Within PET-MAD-S 1.6 (machine-learned potential), SrHfMoO6 (F-43m) is found to have a shear modulus (Hill average) of 75.32 GPa, a Young's modulus (Hill average) of 199.3 GPa, an elastic constant C11 of 418.1 GPa, an elastic constant C12 of 72.73 GPa and an elastic constant C44 of 39.90 GPa. Within DFT (PBE), CsBaClBr2 (P4/mmm) (on the lattice of CsPbClBr2) is found to have a shear modulus (Hill average) of 8.17 GPa, a Young's modulus (Hill average) of 22.52 GPa, an elastic constant C11 of 72.29 GPa, an elastic constant C12 of 8.83 GPa and an elastic constant C13 of 9.71 GPa. In2PAs (P3m1) was studied in PET-OMat-S+D3(BJ) (machine-learned potential), where its shear modulus (Hill average) equals 27.41 GPa, its Young's modulus (Hill average) equals 70.97 GPa, its elastic constant C11 equals 96.34 GPa, its elastic constant C12 equals 43.99 GPa, its elastic constant C13 equals 30.38 GPa and its elastic constant C33 equals 116.5 GPa. CdSe (F-43m) (on the lattice of CdS) was studied in DFT (PBEsol), where its shear modulus (Hill average) equals 8.41 GPa, its Young's modulus (Hill average) equals 24.49 GPa, its elastic constant C11 equals 97.05 GPa, its elastic constant C12 equals 89.92 GPa and its elastic constant C44 equals 14.77 GPa. In experiments on CdSe (F-43m), the Young's modulus is 53 GPa (film, on GaSb (211)B substrate, nanoindentation). In experiments on unstrained CdSe (P63mc), the shear modulus is 15.3 GPa. Within PET-OMat-S (machine-learned potential), Ni5Cd4Ga (P4/m) is found to have a shear modulus (Hill average) of 24.60 GPa, a Young's modulus (Hill average) of 68.83 GPa, an elastic constant C11 of 167.8 GPa, an elastic constant C12 of 71.97 GPa, an elastic constant C13 of 97.32 GPa and an elastic constant C33 of 152.4 GPa. Within PET-OMat-S (machine-learned potential), SnGe2Si7 (R3m) is found to have a shear modulus (Hill average) of 50.23 GPa, a Young's modulus (Hill average) of 122.5 GPa, an elastic constant C11 of 146.3 GPa, an elastic constant C12 of 38.21 GPa, an elastic constant C13 of 32.04 GPa and an elastic constant C33 of 158.5 GPa. Zn2ScAl3O8 (Cm) was studied in MACE-MPA-0 (machine-learned potential), where its shear modulus (Hill average) equals 56.46 GPa and its Young's modulus (Hill average) equals 152.6 GPa. Ni2Mo (P63/mmc) was studied in EAM (force field), where its shear modulus (Hill average) equals 59.87 GPa, its Young's modulus (Hill average) equals 159.3 GPa, its elastic constant C11 equals 251.4 GPa, its elastic constant C12 equals 113.7 GPa, its elastic constant C13 equals 106.6 GPa and its elastic constant C33 equals 252.3 GPa. HfZr5N6 (C2/m) was studied in PET-OMAD-S (machine-learned potential), where its shear modulus (Hill average) equals 137.6 GPa, its Young's modulus (Hill average) equals 347.8 GPa, its Poisson's ratio (Hill average) equals 0.264, its longitudinal speed of sound in a polycrystal equals 7.106 km/s, its transverse speed of sound in a polycrystal equals 4.024 km/s and its elastic Debye temperature equals 586.8 K. Within MACE-MPA-0 (machine-learned potential), K2TaNbO6 (P4/mmm) is found to have a shear modulus (Hill average) of 107.2 GPa, a Young's modulus (Hill average) of 264.9 GPa, an energy relative to the Amm2 structure of 2.76 meV/atom, a Poisson's ratio (Hill average) of 0.236, a longitudinal speed of sound in a polycrystal of 7.422 km/s and a transverse speed of sound in a polycrystal of 4.364 km/s. In2PSb (P3m1) was studied in DFT (PBEsol), where its shear modulus (Hill average) equals 23.05 GPa, its Young's modulus (Hill average) equals 60.10 GPa, its elastic constant C11 equals 82.78 GPa, its elastic constant C12 equals 38.51 GPa, its elastic constant C13 equals 28.67 GPa and its elastic constant C33 equals 103.2 GPa. Within rVV10, InGaSe2 (R3m) is found to have a shear modulus (Hill average) of 15.99 GPa, a Young's modulus (Hill average) of 40.61 GPa, an elastic constant C11 of 69.95 GPa, an elastic constant C12 of 21.40 GPa, an elastic constant C13 of 14.28 GPa and an elastic constant C33 of 38.30 GPa. Within DFT (PBE), SrSnZr2O6 (P4/mmm) is found to have a shear modulus (Hill average) of 78.62 GPa, a Young's modulus (Hill average) of 201.7 GPa, an elastic constant C11 of 299.6 GPa, an elastic constant C12 of 83.38 GPa and an elastic constant C13 of 80.99 GPa. Sc2GaAlO6 (P-6m2) was studied in SevenNet-0 (machine-learned potential), where its shear modulus (Hill average) equals 85.88 GPa, its Young's modulus (Hill average) equals 222.6 GPa, its elastic constant C11 equals 280.9 GPa, its elastic constant C12 equals 138.8 GPa, its elastic constant C13 equals 130.3 GPa and its elastic constant C33 equals 276.4 GPa. Within rigid-ion Morse (force field), Zn2TiGeO6 (R3) is found to have a shear modulus (Hill average) of 79.89 GPa, a Young's modulus (Hill average) of 208.5 GPa, an elastic constant C11 of 356.8 GPa, an elastic constant C12 of 139.9 GPa, an elastic constant C13 of 82.92 GPa and an elastic constant C33 of 294.7 GPa. Ga3P2As (Imm2) (on the lattice of In3P2As) was studied in PET-MAD-S 1.6 (machine-learned potential), where its shear modulus (Hill average) equals 33.78 GPa, its Young's modulus (Hill average) equals 68.81 GPa, its Poisson's ratio (Hill average) equals 0.019, its longitudinal speed of sound in a polycrystal equals 4.373 km/s, its transverse speed of sound in a polycrystal equals 3.062 km/s and its elastic Debye temperature equals 331.7 K. Hf4NbN5 (I4/mmm) was studied in PET-OMat-S (machine-learned potential), where its shear modulus (Hill average) equals 128.5 GPa, its Young's modulus (Hill average) equals 331.2 GPa, its elastic constant C11 equals 436.3 GPa, its elastic constant C12 equals 227.6 GPa, its elastic constant C13 equals 132.7 GPa and its elastic constant C33 equals 495.1 GPa. Within GFN1-xTB (tight binding), fcc Ti is found to have a shear modulus (Hill average) of 63.17 GPa, a Young's modulus (Hill average) of 166.9 GPa, an elastic constant C11 of 226.3 GPa, an elastic constant C12 of 119.5 GPa and an elastic constant C44 of 70.66 GPa. In the lab, Ti (α (hcp), P63/mmc) shows a shear modulus of 45.6 GPa (293 K). In the lab, Ti (α, hcp, P63/mmc) shows a Young's modulus of 116 GPa (annealed). Within DFT (PBE), Ga3As2Sb (P3m1) (remark: doubtful) is found to have a shear modulus (Hill average) of 30.32 GPa, a Young's modulus (Hill average) of 76.54 GPa, an elastic constant C11 of 94.57 GPa, an elastic constant C12 of 40.28 GPa, an elastic constant C13 of 24.61 GPa and an elastic constant C33 of 114.7 GPa. Cd2AsI (R3m) was studied in PBE+D3(BJ) (remark: doubtful), where its shear modulus (Hill average) equals 6.39 GPa, its Young's modulus (Hill average) equals 17.75 GPa, its elastic constant C11 equals 55.32 GPa, its elastic constant C12 equals 39.42 GPa, its elastic constant C13 equals 9.89 GPa and its elastic constant C33 equals 33.90 GPa. Within MACE-MPA-0 (machine-learned potential), SnSi5Ge6 (Cm) is found to have a shear modulus (Hill average) of 35.72 GPa, a Young's modulus (Hill average) of 91.43 GPa, a Poisson's ratio (Hill average) of 0.280, a Vickers hardness (empirical estimate) of 5.394 GPa, a longitudinal speed of sound in a polycrystal of 5.259 km/s and a transverse speed of sound in a polycrystal of 2.908 km/s. Within DFT (PBE), YSc2N3 (P-3m1) (remark: doubtful) is found to have a shear modulus (Hill average) of 134.3 GPa, a Young's modulus (Hill average) of 322.9 GPa, an elastic constant C11 of 361.2 GPa, an elastic constant C12 of 93.44 GPa, an elastic constant C13 of 85.13 GPa and an elastic constant C33 of 375.6 GPa. Within EAM (force field), B2 PtTi (Pm-3m) (remark: doubtful: the cell is unstable against strain in DFT) is found to have a shear modulus (Hill average) of 27.62 GPa, a Young's modulus (Hill average) of 78.60 GPa, an elastic constant C11 of 173.5 GPa, an elastic constant C12 of 167.7 GPa and an elastic constant C44 of 78.65 GPa. Within SevenNet-l3i5 (machine-learned potential), Mn2Ni4MgSi (R-3m) is found to have a shear modulus (Hill average) of 32.25 GPa, a Young's modulus (Hill average) of 89.05 GPa, an elastic constant C11 of 225.4 GPa, an elastic constant C12 of 104.4 GPa, an elastic constant C13 of 77.52 GPa and an elastic constant C33 of 169.5 GPa.